GGA-PBE gives Nb₂CN [C2/m] (+4.5% [100] uniaxial strain) an average volume per atom of 11 Å3/atom. MACE-MPA-0 (machine-learned potential) predicts that ordered W₀.₇₅Mo₀.₂₅O₃ [Pmm2] has a lowest optical-branch frequency at the BZ center (negative for an imaginary mode) of -83.81 cm^-1. HSE gives GaAlN2 [Pmc21] a theoretical band gap of 4.4 eV. PET-OMat-S (machine-learned potential) gives Ni₂Co₃Si₁₀ [C2/m] ([010], [001] shear strain component = +0.75%) an energy relative to the unstrained structure of 0.107 meV/atom and a shear stress of 0.366 GPa. PET-OMAD-S (machine-learned potential) gives NbTi₃Si₂Ge₂ [Pmmm] a B_0 of 134 GPa. GGA-PBE gives thiospinel Ni₂CoS₄ [Fd3̄m] (+1% (100) biaxial strain) a density of states N(E) averaged over approximately E_F ± 0.4 eV of 0.570 states/eV per atom, an energy relative to the unstrained structure of 1.659 meV/atom and a mean in-plane normal stress in the tension-positive convention of 1.890 GPa. PBE+D3(BJ) gives S [Pbam] (+2% [001] uniaxial strain) (remark: doubtful) an energy relative to the unstrained structure of 5.467 meV/atom. revPBE+D3(BJ) predicts that ordered Ga₀.₄Al₀.₆As [I4̄m2] (-0.8% (001) biaxial strain) has an average volume per atom of 22 Å3/atom. DFT-LDA predicts that CdI2-type HfS₂ (-1% (0001) biaxial strain) has an energy relative to the unstrained structure of 2.531 meV/atom and a mean in-plane normal stress in the tension-positive convention of -1.859 GPa. rSCAN gives Ni₂PdIrGe₄ [Pm] (remark: doubtful: it includes the strain energy of another functional's geometry) a ΔE_f of -0.3 eV atom⁻¹. GGA-PBEsol gives VNbTaN₃ [P3m1] (external pressure of 2 GPa) a cell length a of 2.895 Å, a lattice constant c of 16.10 Å, a density of 10.42 g cm⁻³, a mean nearest-neighbour (NN) spacing of 2.134 Å, a minimum first-shell coordination distance d_min of N of 2.078 Å and a longest center-to-vertex distance in the N coordination polyhedron of 2.185 Å. GGA-PBEsol gives HfGeSi₂O₈ [I4̄] (lattice fixed to that of HfZrSi₂O₈) a mean nearest-neighbour (NN) spacing of 1.751 Å and an average nearest-neighbor distance at the 8-coordinate Ge site of 2.152 Å.